Compound  Symmetry  System  Method  Remark  Result
PbZrO3  Pbam  interstitial Ru  r²SCAN  this charge state isn't settled  Bader charge on Ru for defect charge state q = +4 1.33 e
GaAlSb2  P-4m2  Ru on Ga's site, an ordered alloy  r²SCAN+rVV10  -  Bader charge on Ru for defect charge state q = +1 -0.25 e; Bader charge on Ru for defect charge state q = 0 -0.25 e